TiPb2O4 in Pnma, electrons
functional: r2SCAN with spin–orbit coupling
thermopower S with 1e+18 carriers/cm³ at 600 K: -661 μV/K
thermopower S with 1e+19 carriers/cm³ at 600 K: -463 μV/K
thermopower S with 1e+20 carriers/cm³ at 600 K: -270 μV/K
thermopower S with 1e+21 carriers/cm³ at 600 K: -104 μV/K

BaNi2S4 in P21/m, electrons
functional: r2SCAN with spin–orbit coupling
remark: The undoped crystal's own electrons and holes change the coefficient by 10 μV/K or more up to 10¹⁸ per cm³ at 600 K and up to 10¹⁹ at 900 K, and the second set's often at heavier doping and lower temperature too. Those values hang on the gap, and on giving electrons and holes the same relaxation time. r2SCAN usually makes a gap too narrow. HSE06 gives these bands a gap of 1.95 eV
thermopower S with 1e+18 carriers/cm³ at 600 K: -650 μV/K
thermopower S with 1e+19 carriers/cm³ at 600 K: -485 μV/K
thermopower S with 1e+20 carriers/cm³ at 600 K: -289 μV/K
thermopower S with 1e+21 carriers/cm³ at 600 K: -104 μV/K

Ta2Sr3O8 in C2/c, holes
functional: r2SCAN with spin–orbit coupling
remark: The holes are so heavy that they may hop rather than move in bands, which the calculation assumes
thermopower S with 1e+18 carriers/cm³ at 600 K: 777 μV/K
thermopower S with 1e+19 carriers/cm³ at 600 K: 579 μV/K
thermopower S with 1e+20 carriers/cm³ at 600 K: 380 μV/K
thermopower S with 1e+21 carriers/cm³ at 600 K: 177 μV/K

Ca2HfS4 in Cmmm, electrons
functional: r2SCAN with spin–orbit coupling
thermopower S with 1e+18 carriers/cm³ at 600 K: -599 μV/K
thermopower S with 1e+19 carriers/cm³ at 600 K: -403 μV/K
thermopower S with 1e+20 carriers/cm³ at 600 K: -220 μV/K
thermopower S with 1e+21 carriers/cm³ at 600 K: -87 μV/K